Relaxed structures from a DFT study of an O vacancy near the interface of SiO2 on Si(001) (model 3)

They can include metastable forms and reference structures, such as a clean host or a free molecule. Learned potentials proposed many of the starting structures, and made any amorphous part.

A reaction's end (H9NO68Si133), relaxed in r2SCAN:
211
Lattice="10.8886 0 0 0 10.8886 0 0.5359 0.1607 30.0152" pbc="T T T"
O 2.795 8.167 0.11
O 8.29 2.679 0.22
Si 4.398 4.08 0.595
Si 1.634 7.078 0.564
Si 3.926 9.283 0.579
Si 1.276 1.262 0.687
Si 7.229 1.52 0.732
Si 9.125 9.075 0.741
Si 9.398 3.757 0.803
Si 7.441 7.351 0.762
Si 2.81 5.389 1.809
Si 2.829 0.011 1.934
Si 5.561 8.189 1.924
Si 5.664 2.74 2.026
Si 8.307 5.494 1.966
Si 0.084 8.183 1.951
Si 10.918 2.604 2.137
Si 8.284 10.824 2.083
Si 4.206 6.74 3.241
Si 4.217 1.362 3.309
Si 1.479 4.069 3.294
Si 1.454 9.549 3.324
Si 6.966 4.134 3.386
Si 9.708 6.769 3.366
Si 6.827 9.545 3.397
Si 9.622 1.255 3.496
Si 2.846 8.136 4.624
Si 2.847 2.721 4.674
Si 0.161 5.415 4.726
Si 5.546 5.449 4.708
Si 8.273 8.15 4.681
Si 5.524 0.025 4.757
Si 8.287 2.721 4.75
Si 0.141 10.834 4.795
Si 1.497 1.361 6.081
Si 6.911 1.377 6.106
Si 4.2 4.078 6.068
Si 9.677 4.061 6.093
Si 1.516 6.8 6.061
Si 6.923 6.804 6.073
Si 4.169 9.501 6.059
Si 9.627 9.483 6.1
Si 2.86 5.445 7.447
Si 8.296 5.43 7.426
Si 11.017 8.135 7.433
Si 5.558 8.171 7.436
Si 2.835 10.873 7.438
Si 0.138 2.703 7.464
Si 5.56 2.737 7.453
Si 8.286 10.886 7.45
Si 9.652 1.349 8.834
Si 4.198 1.362 8.787
Si 1.504 4.07 8.81
Si 6.942 4.085 8.816
Si 4.22 6.806 8.828
Si 9.665 6.775 8.796
Si 1.47 9.515 8.805
Si 6.911 9.537 8.811
Si 8.29 8.145 10.128
Si 2.873 2.719 10.178
Si 8.291 2.725 10.2
Si 5.597 5.446 10.188
Si 11.027 5.418 10.163
Si 2.843 8.178 10.181
Si 5.547 10.923 10.161
Si 11.017 10.869 10.19
Si 1.52 1.348 11.534
Si 1.505 6.767 11.527
Si 6.964 6.811 11.549
Si 9.624 9.487 11.509
Si 4.193 9.581 11.537
Si 6.878 1.391 11.557
Si 4.247 4.076 11.556
Si 9.679 4.084 11.558
Si 10.971 8.085 12.849
Si 5.585 8.223 12.839
Si 8.212 10.837 12.826
Si 11.067 2.709 12.88
Si 2.915 5.45 12.908
Si 8.329 5.453 12.939
Si 5.568 2.762 13.011
Si 2.859 10.922 12.97
Si 9.601 1.31 14.08
Si 4.29 6.889 14.232
Si 1.444 9.43 14.155
Si 1.575 4.059 14.253
Si 6.886 9.53 14.29
Si 4.212 1.397 14.423
Si 6.974 4.16 14.364
Si 9.674 6.793 14.352
Si 10.896 10.758 15.4
Si 8.383 2.672 15.547
Si 11.112 5.393 15.621
Si 2.829 8.172 15.559
Si 5.783 5.767 15.684
Si 8.279 8.205 15.665
Si 5.58 10.886 15.746
Si 3.067 2.984 15.787
O 1.078 0.905 16.093
Si 10.11 3.648 16.804
Si 4.24 4.64 16.909
Si 1.801 6.564 16.93
Si 9.418 9.776 16.93
Si 7.276 1.165 16.967
Si 4.016 9.584 16.983
Si 0.834 2.015 17.248
O 2.347 2.616 17.275
Si 6.947 7.14 17.288
O 3.03 5.616 17.469
O 8.367 10.926 17.473
H 3.093 10.521 17.684
O 5.046 4.034 18.19
H 9.694 4.03 18.167
O 1.089 7.218 18.244
O 6.796 2.037 18.265
O 10.008 9.012 18.26
Si 5.435 8.514 18.49
O 0.333 1.196 18.556
Si 6.341 3.437 18.943
O 7.582 4.493 19.008
O 9.585 6.465 19.048
Si 10.639 7.708 18.994
Si 7.987 6.077 19.204
O 6.018 9.861 19.263
O 5.007 7.494 19.715
Si 10.964 1.307 20.142
O 5.864 3.129 20.44
O 9.383 1.303 20.538
O 11.08 8.192 20.483
O 0.707 2.718 20.588
Si 5.701 10.463 20.74
O 4.651 0.802 20.764
O 7.673 6.429 20.761
O 0.731 10.863 20.815
O 3.273 2.977 21.06
O 7.073 0.174 21.321
Si 4.73 2.341 21.269
O 1.699 5.083 21.283
Si 4.83 7.686 21.336
Si 10.945 9.512 21.419
Si 1.803 3.458 21.513
Si 8.625 0.353 21.624
O 3.267 7.321 21.618
O 5.092 9.266 21.642
O 9.354 9.795 21.606
H 9.249 4.409 21.66
H 10.09 5.795 21.886
N 9.36 5.208 22.279
Si 2.427 6.13 22.296
O 5.796 6.823 22.293
Si 7.333 6.113 22.379
O 6.932 4.544 22.74
O 5.207 2.477 22.811
O 0.739 9.212 22.847
O 1.378 3.028 23.012
O 8.763 1.019 23.083
O 3.473 5.202 23.111
H 9.712 4.84 23.158
O 1.334 6.711 23.335
Si 6.167 3.471 23.665
H 1.862 3.359 23.778
Si 0.535 8.001 23.904
O 9.867 7.609 23.956
Si 8.403 7.072 24.426
Si 8.06 1.181 24.526
O 7.176 2.534 24.519
O 5.267 4.285 24.737
Si 3.876 5.079 24.661
O 7.149 10.755 24.858
O 2.662 4.195 25.293
O 3.986 6.544 25.312
O 8.698 5.745 25.385
O 7.819 8.258 25.424
O 1.07 8.438 25.354
O 9.275 1.366 25.578
H 2.616 10.429 25.624
O 5.343 8.821 25.729
Si 6.829 9.486 25.833
O 0.715 2.653 26.174
Si 4.454 7.638 26.411
Si 1.975 9.336 26.363
Si 2.004 3.527 26.612
Si 10.108 2.213 26.668
O 9.3 3.597 26.948
Si 8.933 5.187 26.893
O 3.122 8.355 26.998
O 3.123 2.582 27.292
O 6.937 10.112 27.346
O 5.298 4.11 27.405
O 5.302 6.807 27.53
O 1.026 9.971 27.511
O 1.618 4.732 27.607
O 10.173 6.007 27.584
O 5.378 1.393 27.704
O 7.569 5.42 27.727
O 10.309 1.204 27.927
Si 4.574 2.771 27.982
Si 5.993 5.432 28.061
Si 6.165 0.162 28.43
Si 0.532 5.516 28.51
Si 10.983 10.756 28.573
O 9.885 9.722 29.179
O 5.11 10.12 29.244
O 1.326 6.716 29.255
H 7.701 7.269 29.342
O 7.218 0.859 29.439
O 4.414 3.067 29.57
O 10.823 4.46 29.567
H 2.326 2.356 29.695
O 5.775 5.318 29.673
O 0.951 0.294 29.874

A reaction's end (H9NO68Si133), relaxed in r2SCAN:
211
Lattice="10.8886 0 0 0 10.8886 0 0.5359 0.1607 30.0152" pbc="T T T"
O 2.866 8.219 0.187
O 8.389 2.75 0.278
Si 1.323 1.28 0.741
Si 4.408 4.151 0.698
Si 1.718 7.136 0.672
Si 9.177 9.13 0.74
Si 3.97 9.349 0.674
Si 7.285 1.65 0.829
Si 7.495 7.398 0.768
Si 9.533 3.775 0.891
Si 2.841 5.437 1.915
Si 2.862 0.051 2.013
Si 8.384 5.543 1.964
Si 0.121 8.245 1.988
Si 5.621 8.221 1.956
Si 5.708 2.827 2.107
Si 8.321 10.87 2.096
Si 0.087 2.585 2.237
Si 4.26 6.787 3.293
Si 4.262 1.411 3.353
Si 1.514 4.088 3.356
Si 7.034 4.209 3.421
Si 9.749 6.816 3.388
Si 1.482 9.587 3.379
Si 6.873 9.583 3.415
Si 9.644 1.257 3.554
Si 2.886 2.749 4.717
Si 0.18 5.441 4.748
Si 5.594 5.492 4.743
Si 2.876 8.165 4.655
Si 8.305 8.182 4.696
Si 5.558 0.05 4.773
Si 8.313 2.749 4.773
Si 0.163 10.848 4.847
Si 1.524 1.385 6.102
Si 6.934 1.399 6.117
Si 4.239 4.106 6.084
Si 9.7 4.085 6.108
Si 1.54 6.817 6.072
Si 6.955 6.844 6.093
Si 4.196 9.53 6.07
Si 9.648 9.494 6.126
Si 8.31 5.447 7.427
Si 2.878 5.457 7.448
Si 0.142 8.136 7.44
Si 5.574 8.194 7.439
Si 2.852 10.887 7.442
Si 0.154 2.719 7.467
Si 5.575 2.747 7.457
Si 8.298 10.899 7.453
Si 4.208 1.373 8.782
Si 9.664 1.358 8.82
Si 1.519 4.079 8.804
Si 6.955 4.094 8.798
Si 4.232 6.82 8.812
Si 9.673 6.78 8.794
Si 1.482 9.52 8.788
Si 6.921 9.552 8.808
Si 11.023 5.41 10.143
Si 8.288 8.145 10.114
Si 5.548 10.925 10.145
Si 2.873 2.717 10.164
Si 8.293 2.726 10.17
Si 5.598 5.443 10.153
Si 2.841 8.176 10.154
Si 11.021 10.865 10.16
Si 1.511 1.338 11.502
Si 6.883 1.394 11.519
Si 4.25 4.079 11.518
Si 9.674 4.069 11.528
Si 1.495 6.76 11.484
Si 6.955 6.794 11.511
Si 9.629 9.488 11.475
Si 4.183 9.577 11.497
Si 11.042 2.68 12.842
Si 10.959 8.067 12.801
Si 5.554 8.191 12.776
Si 8.219 10.843 12.777
Si 2.887 5.432 12.851
Si 8.309 5.425 12.893
Si 2.839 10.901 12.925
Si 5.566 2.756 12.959
Si 9.586 1.299 14.072
Si 1.421 9.409 14.107
Si 1.553 4.026 14.184
Si 4.228 6.878 14.163
Si 6.88 9.502 14.173
Si 4.198 1.386 14.336
Si 6.962 4.133 14.325
Si 9.66 6.76 14.283
Si 10.872 10.712 15.367
Si 8.367 2.659 15.546
Si 11.093 5.355 15.542
Si 2.787 8.155 15.524
Si 8.25 8.179 15.548
Si 5.704 5.732 15.571
Si 5.572 10.851 15.597
Si 3.038 2.945 15.706
O 1.077 0.807 16.094
Si 10.142 3.606 16.76
Si 4.179 4.605 16.82
Si 7.235 1.072 16.859
Si 1.747 6.524 16.874
Si 4.007 9.62 16.862
Si 9.381 9.702 16.863
Si 6.854 7.124 17.092
Si 0.841 1.96 17.207
O 2.354 2.56 17.204
O 2.979 5.577 17.4
O 8.329 10.854 17.392
H 3.116 10.578 17.574
O 6.605 1.839 18.15
O 4.954 3.938 18.083
H 9.882 4.011 18.155
O 0.98 7.101 18.19
O 9.935 8.919 18.194
O 7.591 4.267 18.418
Si 5.386 8.532 18.358
O 11.212 1.203 18.541
Si 6.299 3.321 18.721
Si 7.872 5.854 18.784
O 9.426 6.381 18.941
Si 10.521 7.591 18.928
O 6.048 9.797 19.205
O 4.73 7.558 19.51
Si 10.96 1.21 20.133
O 7.135 5.941 20.202
O 5.962 3.142 20.283
O 10.966 8.051 20.42
O 9.372 1.204 20.519
O 4.704 0.839 20.638
O 0.764 2.548 20.685
Si 5.678 10.44 20.656
O 0.689 10.704 20.706
O 3.351 3.038 20.893
Si 4.801 2.387 21.116
Si 4.604 7.714 21.126
Si 10.885 9.38 21.344
O 7.042 10.957 21.34
O 1.647 4.961 21.388
Si 1.888 3.345 21.52
O 3.089 7.29 21.526
O 4.914 9.273 21.495
Si 8.608 0.261 21.607
O 9.307 9.691 21.567
Si 7.109 6.065 21.839
H 8.393 6.73 22.036
O 5.66 6.835 21.977
Si 2.342 6.092 22.317
O 7.027 4.579 22.539
O 5.258 2.554 22.666
O 0.706 9.123 22.769
O 1.72 2.798 23.031
O 8.8 0.902 23.073
O 3.5 5.303 23.132
O 1.278 6.668 23.39
Si 6.257 3.525 23.495
H 2.15 3.244 23.765
H 6.554 7.692 23.946
Si 0.54 8.006 23.921
O 9.854 7.723 24.134
N 7.183 6.932 24.167
O 7.25 2.581 24.355
Si 8.143 1.241 24.501
O 5.407 4.374 24.601
Si 3.997 5.159 24.649
H 6.635 6.201 24.604
O 7.267 10.843 25.004
Si 8.599 7.312 25.051
O 4.217 6.618 25.307
O 1.193 8.5 25.31
O 2.831 4.274 25.352
O 9.345 1.548 25.534
H 2.669 10.534 25.62
O 8.979 5.914 25.778
O 5.627 8.856 25.833
O 8.25 8.578 26.032
O 0.771 2.773 26.13
Si 7.032 9.658 26.094
Si 2.077 9.397 26.335
Si 4.625 7.716 26.435
Si 2.031 3.659 26.615
Si 10.202 2.286 26.676
O 3.275 8.454 26.933
O 9.42 3.633 27.152
Si 9.014 5.201 27.22
O 3.056 2.706 27.418
O 5.22 4.228 27.458
O 1.56 4.899 27.527
O 1.131 9.954 27.526
O 6.979 10.339 27.55
O 5.389 6.891 27.611
O 5.315 1.514 27.775
O 10.43 1.201 27.863
O 7.556 5.343 27.88
Si 4.52 2.888 28.067
O 10.111 6.04 28.082
Si 5.984 5.487 28.165
Si 6.124 0.35 28.573
Si 11.084 10.772 28.562
Si 0.635 5.532 28.687
O 9.963 9.768 29.18
O 1.476 6.731 29.354
H 7.721 7.33 29.354
O 5.097 10.264 29.357
O 7.16 1.087 29.548
O 4.417 3.16 29.659
O 11.136 4.373 29.739
H 2.381 2.414 29.8
O 5.748 5.405 29.769
O 1.036 0.333 29.865

A reaction's end (H9NO68Si133), relaxed in r2SCAN:
211
Lattice="10.8886 0 0 0 10.8886 0 0.5359 0.1607 30.0152" pbc="T T T"
O 2.875 8.211 0.177
O 8.377 2.733 0.252
Si 1.734 7.113 0.645
Si 3.984 9.344 0.644
Si 1.34 1.303 0.699
Si 4.454 4.105 0.671
Si 7.519 7.4 0.745
Si 9.228 9.114 0.705
Si 7.304 1.598 0.794
Si 9.504 3.775 0.864
Si 2.874 5.412 1.874
Si 5.639 8.221 1.931
Si 2.865 0.051 1.98
Si 8.377 5.538 1.957
Si 0.145 8.22 1.978
Si 5.726 2.778 2.09
Si 8.36 10.849 2.072
Si 0.083 2.588 2.198
Si 4.264 1.395 3.341
Si 1.526 4.082 3.325
Si 4.275 6.779 3.264
Si 7.032 4.191 3.404
Si 9.755 6.805 3.378
Si 1.495 9.585 3.357
Si 6.895 9.577 3.395
Si 9.659 1.258 3.535
Si 2.891 8.162 4.633
Si 2.891 2.746 4.702
Si 0.195 5.435 4.731
Si 5.598 5.484 4.729
Si 8.316 8.178 4.691
Si 5.573 0.043 4.757
Si 8.324 2.746 4.759
Si 0.176 10.849 4.832
Si 1.531 1.386 6.097
Si 6.94 1.403 6.106
Si 4.24 4.109 6.077
Si 9.709 4.085 6.097
Si 1.548 6.822 6.057
Si 6.96 6.839 6.085
Si 4.207 9.528 6.056
Si 9.656 9.5 6.118
Si 8.32 5.448 7.424
Si 2.882 5.466 7.443
Si 0.153 8.143 7.434
Si 5.578 8.197 7.433
Si 2.865 10.889 7.436
Si 8.304 10.907 7.448
Si 0.16 2.725 7.465
Si 5.583 2.753 7.451
Si 4.216 1.382 8.78
Si 9.665 1.37 8.823
Si 1.519 4.095 8.803
Si 6.958 4.103 8.804
Si 4.23 6.835 8.813
Si 9.682 6.79 8.791
Si 1.49 9.53 8.79
Si 6.922 9.562 8.803
Si 8.291 8.158 10.106
Si 2.879 2.735 10.157
Si 8.295 2.737 10.184
Si 11.03 5.428 10.156
Si 5.601 5.468 10.154
Si 2.84 8.187 10.171
Si 5.552 10.936 10.152
Si 11.027 10.88 10.161
Si 1.516 1.364 11.5
Si 6.879 1.406 11.538
Si 4.241 4.113 11.513
Si 9.674 4.093 11.543
Si 1.489 6.782 11.52
Si 6.96 6.82 11.518
Si 9.627 9.501 11.471
Si 4.186 9.593 11.513
Si 10.932 8.092 12.829
Si 5.567 8.217 12.8
Si 8.227 10.847 12.788
Si 11.055 2.708 12.851
Si 2.891 5.451 12.883
Si 8.31 5.459 12.911
Si 2.836 10.93 12.93
Si 5.556 2.803 12.951
Si 9.604 1.312 14.063
Si 1.4 9.45 14.114
Si 1.541 4.058 14.226
Si 4.255 6.893 14.192
Si 6.893 9.521 14.213
Si 4.184 1.452 14.325
Si 6.955 4.164 14.333
Si 9.631 6.793 14.339
Si 10.847 10.734 15.406
Si 8.383 2.685 15.51
Si 2.782 8.187 15.494
Si 11.077 5.391 15.594
Si 5.716 5.738 15.639
Si 5.605 10.963 15.557
Si 8.197 8.171 15.656
Si 3.011 2.962 15.754
O 0.994 0.834 16.201
Si 3.984 9.757 16.708
Si 10.092 3.64 16.802
Si 7.255 1.161 16.875
Si 4.167 4.618 16.865
Si 1.755 6.58 16.892
Si 9.348 9.729 16.907
O 2.313 2.585 17.247
Si 0.795 1.993 17.313
Si 6.803 7.119 17.253
O 2.959 5.597 17.409
O 8.311 10.907 17.419
H 3.1 10.683 17.466
H 9.624 4.03 18.145
O 6.694 2.001 18.15
O 4.935 4.008 18.165
O 1.014 7.199 18.203
Si 5.217 8.611 18.225
O 9.941 8.99 18.251
O 0.343 1.262 18.684
Si 6.218 3.358 18.886
O 9.479 6.413 18.883
Si 10.546 7.646 18.949
O 7.447 4.431 18.968
Si 7.904 6.005 19.104
O 4.197 7.737 19.179
O 5.896 9.765 19.203
Si 10.831 1.156 20.243
O 5.728 2.913 20.345
O 9.211 1.047 20.466
O 10.947 8.029 20.471
O 7.683 6.363 20.689
Si 5.534 10.23 20.719
O 4.522 0.601 20.846
Si 4.258 7.516 20.778
O 0.564 10.66 20.839
O 0.52 2.483 20.95
O 3.142 2.829 21.017
O 5.171 6.208 21.049
Si 4.603 2.182 21.237
O 2.801 7.18 21.39
O 4.862 8.909 21.415
Si 10.782 9.306 21.449
O 6.903 10.741 21.408
Si 8.474 0.124 21.594
O 9.185 9.56 21.602
Si 1.733 3.192 21.747
O 1.524 4.819 21.726
Si 6.582 6.03 21.848
Si 2.308 6.044 22.436
O 6.732 4.53 22.463
O 5.11 2.418 22.763
H 6.984 8.089 22.834
O 0.508 9.048 22.907
O 8.727 0.838 23.014
N 6.698 7.16 23.111
O 1.677 2.59 23.24
O 3.609 5.396 23.163
Si 6.127 3.444 23.51
O 1.464 6.76 23.615
H 9.003 7.41 23.607
H 5.901 7.247 23.726
H 2.081 3.085 23.96
Si 0.967 8.194 24.193
O 7.246 2.571 24.279
Si 8.117 1.221 24.45
O 5.34 4.255 24.674
Si 3.991 5.127 24.703
Si 9.158 7.437 25.05
O 2.062 9.057 25.004
O 7.219 10.85 24.975
O 2.764 4.257 25.316
O 10.699 7.899 25.28
O 9.357 1.525 25.442
O 4.209 6.546 25.434
O 8.906 5.939 25.653
O 8.235 8.538 25.82
O 5.648 8.762 25.751
Si 7.031 9.598 25.996
O 0.82 2.697 26.144
H 3.259 10.842 26.292
Si 4.701 7.664 26.501
Si 2.474 9.62 26.476
Si 10.21 2.244 26.604
Si 2.068 3.599 26.621
O 9.451 3.624 27.013
Si 9.057 5.199 27.084
O 3.425 8.446 27.117
O 3.157 2.66 27.352
O 5.309 4.204 27.45
O 1.197 9.967 27.428
O 6.984 10.228 27.488
O 1.646 4.813 27.584
O 5.525 6.868 27.648
O 5.418 1.486 27.735
O 10.392 1.145 27.789
O 7.661 5.3 27.874
O 10.202 6.033 27.889
Si 4.609 2.853 28.029
Si 6.093 5.444 28.166
Si 6.18 0.282 28.52
Si 11.135 10.758 28.485
Si 0.653 5.523 28.636
O 10.059 9.728 29.145
O 1.474 6.723 29.33
H 7.754 7.317 29.331
O 5.115 10.247 29.32
O 7.232 0.984 29.512
O 4.477 3.114 29.622
O 11.061 4.407 29.694
O 1.099 0.38 29.758
H 2.414 2.481 29.812
O 5.846 5.341 29.769

A reaction's end (H9NO68Si133), relaxed in r2SCAN:
211
Lattice="10.8886 0 0 0 10.8886 0 0.5359 0.1607 30.0152" pbc="T T T"
O 2.763 8.171 0.12
O 8.267 2.688 0.237
Si 4.399 4.08 0.597
Si 1.603 7.077 0.563
Si 3.882 9.291 0.607
Si 1.27 1.277 0.693
Si 9.113 9.095 0.739
Si 7.211 1.54 0.777
Si 9.379 3.775 0.794
Si 7.428 7.367 0.757
Si 2.797 5.389 1.8
Si 5.545 8.197 1.922
Si 2.799 0.016 1.962
Si 8.291 5.507 1.966
Si 0.065 8.189 1.957
Si 10.901 2.618 2.131
Si 5.646 2.753 2.057
Si 8.277 10.831 2.099
Si 4.194 6.74 3.238
Si 4.203 1.362 3.326
Si 1.472 4.069 3.292
Si 1.432 9.546 3.34
Si 6.958 4.146 3.398
Si 9.694 6.771 3.371
Si 6.816 9.544 3.402
Si 9.618 1.263 3.501
Si 2.836 8.133 4.626
Si 2.833 2.722 4.682
Si 0.153 5.414 4.723
Si 5.533 5.455 4.715
Si 8.26 8.148 4.687
Si 8.279 2.723 4.755
Si 0.127 10.836 4.806
Si 5.515 10.91 4.764
Si 1.49 1.356 6.09
Si 6.906 1.373 6.108
Si 4.193 4.074 6.072
Si 9.674 4.057 6.095
Si 1.509 6.793 6.062
Si 6.915 6.801 6.081
Si 4.162 9.493 6.062
Si 9.617 9.48 6.105
Si 2.853 5.438 7.45
Si 8.291 5.423 7.429
Si 11.011 8.128 7.433
Si 5.55 8.165 7.441
Si 2.83 10.865 7.441
Si 5.554 2.73 7.455
Si 11.019 2.698 7.468
Si 8.277 10.88 7.455
Si 4.197 1.35 8.788
Si 9.648 1.339 8.837
Si 1.502 4.059 8.813
Si 6.941 4.072 8.818
Si 4.216 6.795 8.831
Si 9.665 6.764 8.797
Si 1.467 9.502 8.806
Si 6.906 9.527 8.814
Si 8.287 8.131 10.127
Si 2.872 2.705 10.177
Si 8.288 2.71 10.204
Si 5.596 5.432 10.187
Si 11.027 5.406 10.165
Si 2.84 8.165 10.184
Si 5.545 10.91 10.165
Si 11.015 10.855 10.188
Si 1.522 1.329 11.53
Si 1.508 6.749 11.531
Si 6.967 6.792 11.547
Si 9.624 9.47 11.505
Si 4.194 9.563 11.539
Si 6.879 1.371 11.562
Si 4.25 4.059 11.552
Si 9.682 4.067 11.558
Si 10.968 8.066 12.844
Si 5.589 8.2 12.837
Si 8.215 10.813 12.829
Si 11.072 2.689 12.876
Si 2.923 5.43 12.91
Si 8.332 5.433 12.937
Si 5.568 2.745 13.01
Si 2.86 10.903 12.967
Si 9.609 1.287 14.075
Si 1.444 9.408 14.146
Si 1.585 4.031 14.249
Si 4.306 6.862 14.236
Si 6.893 9.496 14.293
Si 4.214 1.377 14.418
Si 6.98 4.136 14.362
Si 9.678 6.771 14.35
Si 10.899 10.733 15.396
Si 8.391 2.648 15.54
Si 2.827 8.142 15.541
Si 11.121 5.368 15.608
Si 5.803 5.738 15.696
Si 8.282 8.166 15.678
Si 5.588 10.866 15.732
Si 3.073 2.956 15.792
O 1.078 0.879 16.095
Si 10.114 3.633 16.795
Si 4.257 4.607 16.911
Si 1.813 6.528 16.917
Si 4.017 9.559 16.944
Si 9.426 9.744 16.923
Si 7.288 1.136 16.956
Si 0.83 1.994 17.244
O 2.346 2.589 17.277
Si 6.982 7.082 17.33
O 3.046 5.588 17.462
O 8.373 10.893 17.469
H 3.11 10.482 17.686
O 5.066 4.01 18.196
H 9.697 4.023 18.155
O 1.097 7.175 18.229
O 10.022 8.976 18.247
O 6.808 2.004 18.257
Si 5.431 8.472 18.429
O 11.196 1.178 18.547
Si 6.356 3.397 18.948
O 7.597 4.45 19.04
Si 10.669 7.688 18.997
O 9.606 6.457 19.104
O 6.005 9.817 19.218
Si 8.035 6.01 19.299
O 4.955 7.463 19.655
Si 10.978 1.335 20.136
O 5.872 3.062 20.436
O 11.166 8.219 20.448
O 0.746 2.739 20.533
O 9.4 1.375 20.564
O 4.621 0.755 20.734
Si 5.691 10.439 20.679
O 0.763 10.906 20.824
O 7.796 6.274 20.91
O 3.289 2.986 21.032
O 7.072 0.158 21.238
Si 4.715 2.297 21.249
O 1.69 5.079 21.285
Si 4.742 7.657 21.257
Si 10.981 9.532 21.374
O 9.376 9.821 21.422
Si 1.815 3.46 21.498
Si 8.623 0.368 21.562
O 3.191 7.338 21.575
O 5.117 9.215 21.597
O 5.676 6.733 22.204
H 7.985 8.555 22.218
Si 2.381 6.138 22.297
Si 7.151 6.007 22.43
O 6.956 4.403 22.683
O 5.185 2.389 22.797
O 0.661 9.222 22.845
O 1.419 2.971 22.984
O 8.705 0.842 23.102
O 3.457 5.233 23.104
H 6.63 8.796 23.115
N 7.638 8.678 23.165
O 1.329 6.737 23.351
H 8.024 9.552 23.494
Si 6.155 3.376 23.648
H 1.847 3.342 23.763
O 9.821 7.57 23.942
Si 0.469 7.993 23.897
Si 8.3 7.13 24.367
O 7.145 2.442 24.517
Si 8.075 1.128 24.567
Si 3.887 5.08 24.644
O 5.266 4.252 24.676
O 7.215 10.701 25.021
O 2.676 4.221 25.302
O 8.624 5.762 25.338
O 4.064 6.542 25.291
O 0.998 8.457 25.344
O 9.33 1.388 25.538
O 7.801 8.152 25.643
H 2.606 10.4 25.61
O 5.341 8.84 25.802
Si 6.858 9.424 25.999
O 0.731 2.678 26.179
Si 1.938 9.322 26.348
Si 4.444 7.63 26.433
Si 2.016 3.551 26.619
Si 10.117 2.25 26.654
Si 8.912 5.221 26.828
O 9.287 3.621 26.907
O 3.072 8.312 26.968
O 3.134 2.598 27.292
O 5.31 4.116 27.395
O 10.172 6.017 27.53
O 1.013 9.983 27.503
O 6.937 10.07 27.491
O 1.625 4.747 27.623
O 5.268 6.804 27.57
O 5.389 1.395 27.7
O 7.573 5.436 27.725
O 10.299 1.228 27.912
Si 4.588 2.778 27.976
Si 6.004 5.435 28.067
Si 6.13 0.176 28.493
Si 11.393 5.531 28.488
Si 10.977 10.782 28.561
O 9.879 9.755 29.183
O 1.285 6.728 29.257
H 7.695 7.275 29.338
O 5.03 10.168 29.279
O 7.166 0.878 29.506
O 10.779 4.476 29.542
O 4.435 3.063 29.567
H 2.351 2.38 29.726
O 5.792 5.306 29.681
O 0.958 0.324 29.852
